{"formula": "SnGa2ZnSr", "sg": "#44", "xc": "r2SCAN+rVV10", "density of electronic states g(E) within roughly 0.4 eV on either side of the Fermi level [states/eV per atom]": 0.210}
{"formula": "Pt4Ni3CoSe16", "sg": "#1", "xc": "SOGGA", "density of electronic states g(E) within roughly 0.4 eV on either side of the Fermi level [states/eV per atom]": 0.381}
{"formula": "Ru2NiGa3", "sg": "P4/mmm", "xc": "DFT (PBEsol)", "density of electronic states g(E) within roughly 0.4 eV on either side of the Fermi level [states/eV per atom]": 0.604}
{"formula": "L12 TiPt3", "sg": "Pm-3m", "xc": "TASK", "density of electronic states g(E) within roughly 0.4 eV on either side of the Fermi level [states/eV per atom]": 0.581}
{"formula": "CoTaZrSi2", "sg": "#119", "xc": "hybrid DFT (HSE06)", "density of electronic states g(E) within roughly 0.4 eV on either side of the Fermi level [states/eV per atom]": 0.357, "spin polarisation near the Fermi level [%]": 11.47, "largest local magnetic moment (spin contribution) [Bohr magnetons]": 1.877}
{"formula": "LuPd2Si2", "sg": "I4/mmm", "case": "neutral Pd vacancy, 25-atom cell", "xc": "OFR2", "density of electronic states g(E) within roughly 0.4 eV on either side of the Fermi level [states/eV per atom]": 0.464}
{"formula": "Sc4Si2C", "sg": "#69", "xc": "MS-PBEl", "density of electronic states g(E) within roughly 0.4 eV on either side of the Fermi level [states/eV per atom]": 0.237}
{"formula": "AgCl4", "sg": "#12", "xc": "vdW-DF-cx", "density of electronic states g(E) within roughly 0.4 eV on either side of the Fermi level [states/eV per atom]": 0.423}
{"formula": "L12 Rh3Nb", "xc": "rSCAN", "density of electronic states g(E) within roughly 0.4 eV on either side of the Fermi level [states/eV per atom]": 0.600}
{"formula": "HfCrCN", "sg": "#156", "xc": "DFT (r2SCAN)", "remark": "doubtful", "density of electronic states g(E) within roughly 0.4 eV on either side of the Fermi level [states/eV per atom]": 0.217, "spin polarisation near the Fermi level [%]": 51.41}
{"formula": "Cd3Y", "sg": "#71", "xc": "SCAN+rVV10", "density of electronic states g(E) within roughly 0.4 eV on either side of the Fermi level [states/eV per atom]": 0.299}
{"formula": "Ag2TbSi2", "sg": "#139", "xc": "DFT (r2SCAN)", "density of electronic states g(E) within roughly 0.4 eV on either side of the Fermi level [states/eV per atom]": 0.806, "spin polarisation near the Fermi level [%]": -71.86, "largest local magnetic moment (spin contribution) [Bohr magnetons]": 5.989}
{"formula": "NiY8", "sg": "#189", "case": "neutral Ni self-interstitial, cell size N_atoms = 27", "xc": "DFT (PBEsol)", "density of electronic states g(E) within roughly 0.4 eV on either side of the Fermi level [states/eV per atom]": 1.174}
{"formula": "CoCu2Sr2O2Se2", "sg": "#139", "case": "Mg-for-Cu substitution, 1 out of 8", "xc": "DFT (r2SCAN)", "density of electronic states g(E) within roughly 0.4 eV on either side of the Fermi level [states/eV per atom]": 0.135, "spin polarisation near the Fermi level [%]": -47.16, "net μ_spin per cell [Bohr magnetons]": 8.139, "largest local magnetic moment (spin contribution) [Bohr magnetons]": 2.355}
{"formula": "GaCoRuSi", "sg": "#216", "xc": "hybrid DFT (HSE06)", "density of electronic states g(E) within roughly 0.4 eV on either side of the Fermi level [states/eV per atom]": 0.292}
{"formula": "Hf8C4N3", "sg": "#12", "case": "neutral N on the C site (site 2 of 3), cell size N_atoms = 30", "xc": "r2SCAN+D3(BJ)", "density of electronic states g(E) within roughly 0.4 eV on either side of the Fermi level [states/eV per atom]": 0.213}